Computed values

1. NaO$_2$Cl [C2/c], (100) slab, 8.7 Å film: HSE12 calculated smallest direct gap 5.211 eV